DFT (r2SCAN) predicts that a Ge-for-I substitution (GeI) (site 2 of 2) in a sheet of InLiI<sub>4</sub>O<sub>12</sub> (1-in-8 replacement) has a total magnetic moment per cell of 1 Bohr magnetons and a highest spin magnetic moment among all atomic sites of 0.377 Bohr magnetons.

hybrid DFT (HSE06) gives a Pd-for-Ge substitution (PdGe) in rhombohedral GST124 (GeSb<sub>2</sub>Te<sub>4</sub>) (R3m) (1-in-7 replacement) a total magnetic moment per cell of 2 Bohr magnetons and a highest spin magnetic moment among all atomic sites of 0.560 Bohr magnetons.

r2SCAN+D3(BJ)-ATM predicts that a neutral As vacancy (VAs) (site 5 of 5) in monoclinic Ga<sub>4</sub>In<sub>2</sub>PAs<sub>5</sub> (Cm) (36-atom host supercell) (remark: doubtful) has a total magnetic moment per cell of 0.453 Bohr magnetons and a highest spin magnetic moment among all atomic sites of 0.047 Bohr magnetons.

DFT (PBEsol) predicts that a neutral Cl vacancy (VCl) in hexagonal lithium chloride (LiCl) (P6<sub>3</sub>/mmc) (48-atom host supercell) has a total magnetic moment per cell of 1 Bohr magnetons and a highest spin magnetic moment among all atomic sites of 0.009 Bohr magnetons.

DFT (r2SCAN) gives a neutral Hf interstitial in Cs2HfBrI5 (I4mm) (36-atom cell) a total magnetic moment per cell of 2 Bohr magnetons and a highest spin magnetic moment among all atomic sites of 0.581 Bohr magnetons.

HLE16 gives a P-for-Te substitution (PTe) in orthorhombic ordered CdS<sub>0.625</sub>Se<sub>0.125</sub>Te<sub>0.25</sub> (Pmm2) (1-in-4 replacement) (remark: doubtful) a total magnetic moment per cell of 0.334 Bohr magnetons and a highest spin magnetic moment among all atomic sites of 0.230 Bohr magnetons.

DFT (PBEsol) predicts that P substituting for Ti in tetragonal PbTiO3 (P4mm) (1 in 8) (remark: doubtful) has a total magnetic moment per cell of 0.109 Bohr magnetons and a highest spin magnetic moment among all atomic sites of 0.014 Bohr magnetons.

DFT (r2SCAN) predicts that an As-for-S substitution (AsS) (3-fold site) in monoclinic CuLaS<sub>2</sub> (P2<sub>1</sub>/c) (1-in-16 replacement) has a total magnetic moment per cell of 0.991 Bohr magnetons and a highest spin magnetic moment among all atomic sites of 0.213 Bohr magnetons.